Simulation summary

| formula | symmetry | case | theory | remark | A_iso(¹⁷⁷Hf) [MHz] | axial part (A∥ − A_iso)/2 of the ¹⁷⁷Hf hyperfine tensor [MHz] |
|---|---|---|---|---|---|---|
| monoclinic HfO₂ | - | Hf-site Ti next to O-site S, charge -2, spin 1, on the O site with 3 Hf at a mean 2.08 Å, about C1 symmetry, nucleus: Hf with 6 O at 2.05 to 2.32 Å and 1 S at 2.36 Å, 4.42 Å from the atom with the most spin | DFT-HSE06 | hardly checked against measurements for such a metal; the isotropic part lacks core polarization | 5.91 | 0.27 |
| HfZrO₄ | Pc, monoclinic | Hf-site Ag, polar orthorhombic phase, Hf and Zr in alternate (001) planes, charge 0, spin 1/2, about C1 symmetry, nucleus: Hf with 7 O at 2.09 to 2.25 Å, 3.79 Å from the atom with the most spin | DD-PBE0 on HSE06 geometries | hardly checked against measurements for such a metal; the isotropic part lacks core polarization | -8.14 | 0.87 |